- LaTeI (Pnma): r²SCAN+rVV10 shear modulus μ 13 GPa, modulus of elasticity 36 GPa
- Sr10Mg9Si10 (P-4): r²SCAN shear modulus μ 29 GPa, modulus of elasticity 72 GPa
- Ga3PtLa4 (Pmm2): r²SCAN+rVV10 shear modulus μ 18 GPa, modulus of elasticity 49 GPa
- Sn6Ta3Ti9C8 (Pm): r²SCAN shear modulus μ 99 GPa, modulus of elasticity 246 GPa
- CuLiSi2B12 (Cc): r²SCAN shear modulus μ 134 GPa, modulus of elasticity 322 GPa
- Sc2ZrTe4 (P21/m): GGA-PBEsol shear modulus μ 32 GPa, modulus of elasticity 79 GPa
- Zr2Hf2Y3CsN8 (R-3m): r²SCAN+rVV10 shear modulus μ 107 GPa, modulus of elasticity 266 GPa
- CsRh4Pd6Zn4As4 (P4/mmm): r²SCAN+rVV10 shear modulus μ 48 GPa, modulus of elasticity 124 GPa
- Co5Fe4Ge2 (P-4m2): r²SCAN shear modulus μ 99 GPa, modulus of elasticity 253 GPa
- HfPbO3 (R-3): r²SCAN shear modulus μ 23 GPa, modulus of elasticity 58 GPa
- LiAgAl2S4 (I-4): r²SCAN shear modulus μ 23 GPa, modulus of elasticity 62 GPa
- Sc5N7 (P4/mmm): r²SCAN+rVV10 shear modulus μ 55 GPa, modulus of elasticity 145 GPa